First-principles data

compound & symmetry & system & experiment & method & result \\
\hline
CN$_{2}$Ti$_{3}$ & Cmmm & - & - & r2SCAN meta-GGA & density of electronic states g(E) within roughly 0.4 eV on either side of the Fermi level 0.341 states/eV per atom \\
AlGaInN$_{3}$ & P2$_{1}$ & (001) facet, 4.9 Å thick & - & HSE06@PBE & calculated band gap 2.48 eV \\
CoNiSi & F$\bar{4}$3m & (110) facet, 5.7 Å thick & - & DFT (PBE) & specific surface energy 1.64 J m-2 \\
strontium gallium tantalate & P4/mcc & - & - & DFT (PBEsol) & enthalpy of formation -2.86 eV atom⁻¹ \\
wurtzite gallium monoarsenide & P6$_{3}$mc & (10$\bar{1}$0) facet, 13.8 Å thick & GaAs (F-43m): electron affinity = 4.07 eV (p-type) & DFT (PBEsol) & electron affinity 4.08 eV \\
ordered Ge$_{0.75}$Si$_{0.25}$ & P6$_{3}$mc & (10$\bar{1}$0) facet, 10.3 Å thick hydrogen-passivated film & - & PET-OMAD-S (machine-learned potential) & surface formation energy with respect to the bulk and H$_{2}$ molecules 0.241 J m-2 \\
ordered In$_{0.75}$Ga$_{0.25}$Te & I422 & - & - & PET-MAD-S 1.6 (machine-learned potential) & enthalpy of formation -0.33 eV atom⁻¹ \\
ordered K$_{0.5}$Rb$_{0.5}$CuCl$_{1.5}$Br$_{1.5}$ & Cm & - & - & DFT (PBEsol) & density of electronic states g(E) within roughly 0.4 eV on either side of the Fermi level 0.512 states/eV per atom; spin polarisation in the vicinity of the Fermi level -12.89 %; largest local magnetic moment (spin contribution) 0.372 Bohr magnetons \\